Simulation summary

Within a mean-field microkinetic model on optB88-vdW//rev-vdW-DF2 (worse than guessing on published processes), thermal ALD of Rh on Rh(211) from Rh(cod)Cp, then O2 (doses: 10 Pa for 2 s then 100 Pa for 10 s, with 5 s purges, cod: 1,5-cyclooctadiene) (remark: this model missed its lab check; depends on steps whose barriers are unknown; every site acts as a step edge in the model; the precursor already loosens a ligand as it lands; the model has no sink for the precursor's carbon, so any that stays limits growth; crowding rests on a rough rule; saturation is unsure, as dense layers rebuild the surface; self-limited growth) is found to have a net growth per cycle (GPC) of Rh at 300 °C of 3.5 atoms/nm² and a net growth per cycle (GPC) of Rh at 400 °C of 1.7 atoms/nm².

Substitutional Pt adjacent to substitutional Ga in Si (charge 0, spin 1/2, about Cs symmetry, nucleus: Ga with 3 Si at 2.39 to 2.41 Å and 1 Pt at 2.50 Å, part of the defect, 2.5 Å from the atom with the most spin) was studied in r2SCAN on HSE06 geometries (remark: the isotropic part lacks core polarization; in a test radical the isotropic part was over 25% off the all-electron value), where its ⁶⁹Ga isotropic hyperfine coupling equals -37.3 MHz and its axial hyperfine coupling constant b of ⁶⁹Ga (with A∥ = a + 2b) equals 3.30 MHz.

Within r2SCAN-D4//ωB97X-D3(BJ), the gas-phase proton-transfer reaction MoH2Cl3 + H2 → MoH3Cl2 + HCl (remark: the same calculation in ωB97M-V missed its lab check on transition metals' reaction enthalpies) is found to have an enthalpy change from reactants to products at 298 K of 98.3 kJ/mol.

Within r²SCAN, Mg on the Ni sublattice at the Σ5 (310)[001] symmetric tilt GB of NiSi2 with the fluorite structure (one solute per 0.92 nm² of boundary area) (remark: not checked against measurements; may depend strongly on the coverage; the fracture surfaces are metastable; the cut leaves faces that lie above the crystal's plain ones) is found to have a Rice-Wang change in cleavage work per impurity atom (negative when embrittling), impurity at its minimum-energy site on either cleaved surface of -1.62 eV, a change in ideal work of separation per area, solute in its most stable free-surface site on either side of -0.28 J/m^2 and a fracture-surface segregation energy, lowest over the sites of both surfaces, relative to substitutional solute in bulk NiSi2 (negative = attractive) of -4.67 eV.